First-principles data

- bare Cu(111) as against amorphous HfO2 with 6.7 × 10¹⁴ OH/cm², initial uptake of methoxo(methyl)bis(methylcyclopentadienyl)hafnium after the inhibitor acetylacetone (enol) (100 Pa; a layer with a one-molecule gap in each cell wherever it stays), precursor at 10 Pa: transition-state theory on optB88-vdW//r2SCAN+rVV10 (no better than guessing on published processes) (remark: r2SCAN+rVV10 missed its lab check on sticking probabilities; first steps on ideal surfaces, not a film's selectivity; one patch of a glass that a learned potential made; the limits are for a further step that takes 1 s or no time; this approach missed its lab check on selectivity; uptake on Cu(111) is rough; uptake on HfO2 is rough) lower limit of log10 of the uptake rate on Cu(111) over that on HfO2 (150 °C) 7.7, lower limit of log10 of the uptake rate on Cu(111) over that on HfO2 (250 °C) 6.5, lower limit of log10 of the uptake rate on Cu(111) over that on HfO2 (350 °C) 5.7, upper limit of log10 of the uptake rate on Cu(111) over that on HfO2 (150 °C) 15.9, upper limit of log10 of the uptake rate on Cu(111) over that on HfO2 (250 °C) 13.1, upper limit of log10 of the uptake rate on Cu(111) over that on HfO2 (350 °C) 11.3